DFT results

Formula  Symmetry  Theory  Remark  Heat of formation [eV per atom]
WSnSe4  Cm  HSE06  doubtful: it includes the strain energy of another functional's geometry  -0.18
scandium copper silver telluride Sc2CuAgTe4  Ima2  PBEsol  -  -0.76
barium strontium scandium oxide BaSrSc4O8  P1  LDA  doubtful: it includes the strain energy of another functional's geometry  -3.58
CoAu4Cu5  P3m1  PBEsol  -  0.14
intermetallic ReWCr10  P-1  PET-OMat-S (machine-learned potential)  -  0.03
potassium aluminum telluride KAlTe2  P4_2/m  r2SCAN  -  -0.90
IrCuLa2As2O2  P-4m2  BLYP  doubtful: it includes the strain energy of another functional's geometry  -1.83
intermetallic Ti3In  I4/mmm  RPA@r2SCAN  -  -0.17